DFT results

According to HSE06 on r2SCAN geometries, an O atom (bonded to 2 In and 1 Ga; 2.47 Å from the defect) at an O vacancy with one H 4.4 Å away (charge +1; as H on metal; the missing O was bonded to 1 In and 2 Ga; the metals nearest to the vacant site are Ga at 2.1 Å, Ga at 2.5 Å, In at 2.7 Å, In at 3.1 Å and Ga at 3.2 Å) in amorphous indium gallium oxide with an atomic In:Ga ratio of 2:1 (remark: such values missed their lab check; a learned potential made the glass) has a quadrupole coupling C_Q of ¹⁷O of 4.91 MHz. At the DFT (r2SCAN) level, an O atom (bonded to 2 Ga and 1 Zn; to 2 Ga without the defect; 3.86 Å from the defect) at interstitial H (charge -1; as a hydroxyl; nearest metals Zn at 2.3 Å, Zn at 2.4 Å, Ga at 2.5 Å, Ga at 2.6 Å and Zn at 2.7 Å) in amorphous indium gallium zinc oxide with an atomic ratio of In:Ga:Zn = 2:3:1 (remark: such values missed their lab check; a learned potential made the glass; metals trap two of the electrons, and in HSE06 such forms are almost never as stable as charge +1) shows a quadrupole coupling C_Q of ¹⁷O of 5.04 MHz and a field-gradient asymmetry η of 0.68. At the HSE06 on r2SCAN geometries level, an O atom (bonded to 1 Ga and 2 Zn at 1.85 to 1.94 Å) in amorphous gallium zinc oxide with an atomic Ga:Zn ratio of 1:2 (defect-free, melt-quenched sample 5) (remark: such values missed their lab check; a learned potential made the glass) shows a quadrupole coupling C_Q of ¹⁷O of 4.24 MHz. According to DFT (r2SCAN), an O atom (bonded to 2 In and 1 Ga at 1.83 to 2.18 Å) in amorphous indium gallium zinc oxide with an atomic ratio of In:Ga:Zn = 5:1:3 (defect-free, melt-quenched sample 5) (remark: such values missed their lab check; a learned potential made the glass) has a quadrupole coupling C_Q of ¹⁷O of 5.37 MHz and a field-gradient asymmetry η of 0.16. At the LAK on r2SCAN geometries level, an O atom (bonded to 2 In and 2 Zn; 3.31 Å from the defect) at an O vacancy holding one H (charge +1; as H on metal; the missing O was bonded to 1 In and 2 Zn; nearest metals Zn at 1.8 Å, In at 2.1 Å, Zn at 2.4 Å, Zn at 3.4 Å and Zn at 3.5 Å) in amorphous indium zinc oxide with an atomic In:Zn ratio of 1:1 (remark: such values missed their lab check; a learned potential made the glass; the structure isn't a minimum in HSE06) shows a quadrupole coupling C_Q of ¹⁷O of 1.61 MHz. According to HSE06 on r2SCAN geometries, an O atom (bonded to 2 Ga and 1 Zn; 3.29 Å from the defect) at an O vacancy with one H 2.2 Å away (charge -1; as H on metal; the missing O was bonded to 1 Ga and 3 Zn; the metals nearest to the vacant site are Ga at 1.5 Å, Zn at 1.7 Å, Zn at 1.8 Å, Zn at 2.0 Å and Ga at 3.3 Å) in amorphous Ga-Zn oxide (Ga:Zn = 1:1) (remark: such values missed their lab check; a learned potential made the glass; metals trap two of the electrons) has a quadrupole coupling C_Q of ¹⁷O of 5.58 MHz. According to LAK on r2SCAN geometries, an O atom (bonded to 1 In and 3 Ga; 2.77 Å from the defect) at an O vacancy holding two H (charge +2; as one H on metal and a hydroxyl; the missing O was bonded to 3 Ga and 1 Zn; nearest metals Ga at 1.8 Å, Ga at 2.0 Å, Ga at 2.4 Å, Zn at 2.7 Å and Ga at 3.5 Å) in amorphous indium gallium zinc oxide with an atomic ratio of In:Ga:Zn = 1:4:1 (remark: such values missed their lab check; a learned potential made the glass) has a quadrupole coupling C_Q of ¹⁷O of 3.54 MHz. At the DFT (r2SCAN) level, an O atom (bonded to 3 In and 1 Zn at 1.95 to 2.59 Å) in amorphous In-Zn oxide (In:Zn = 1:2) (defect-free, quenched sample 4) (remark: such values missed their lab check; a learned potential made the glass) shows a quadrupole coupling C_Q of ¹⁷O of 4.01 MHz and a field-gradient asymmetry η of 0.38. At the LAK on r2SCAN geometries level, an O atom (bonded to 3 Ga; 2.56 Å from the defect) at an O vacancy (charge +2; the missing O was bonded to 3 Ga; nearest metals Ga at 2.4 Å, Ga at 2.7 Å, Ga at 2.8 Å, Ga at 3.0 Å and Ga at 3.0 Å) in Ga2O3 (amorphous) (remark: such values missed their lab check; a learned potential made the glass) shows a quadrupole coupling C_Q of ¹⁷O of 3.29 MHz. At the LAK on r2SCAN geometries level, an O atom (bonded to 3 Ga; 3.10 Å from the defect) at interstitial H (charge -1; as H on metal; nearest metals In at 1.8 Å, Ga at 2.3 Å, Ga at 2.5 Å, In at 3.0 Å and In at 3.1 Å) in amorphous indium gallium oxide with an atomic In:Ga ratio of 1:2 (remark: such values missed their lab check; a learned potential made the glass; usually not the lowest form at this charge) shows a quadrupole coupling C_Q of ¹⁷O of 4.08 MHz. According to LAK on r2SCAN geometries, an O atom (bonded to 2 In and 2 Zn; 3.17 Å from the defect) at an O vacancy (charge 0; the missing O was bonded to 3 In and 1 Zn; nearest metals Zn at 1.6 Å, In at 2.1 Å, In at 2.3 Å, In at 2.8 Å and In at 2.9 Å) in amorphous indium gallium zinc oxide with an atomic ratio of In:Ga:Zn = 5:1:6 (remark: such values missed their lab check; a learned potential made the glass) has a quadrupole coupling C_Q of ¹⁷O of 2.00 MHz. At the DFT (r2SCAN) level, an O atom (bonded to 2 Ga and 1 Zn at 1.87 to 1.97 Å) in amorphous gallium zinc oxide with an atomic Ga:Zn ratio of 5:1 (defect-free, melt-quenched sample 3) (remark: such values missed their lab check; a learned potential made the glass) shows a quadrupole coupling C_Q of ¹⁷O of 5.83 MHz and a field-gradient asymmetry η of 0.34.